First-principles data

Q: What does r2SCAN+D3(BJ) give for Hf4VS6Se4 (P3m1) (on the lattice of Hf4ZrS6Se4)?
A: The average nearest-neighbor distance is 2.556 Å and the V-site bond length averaged over the 6 nearest neighbours is 2.508 Å.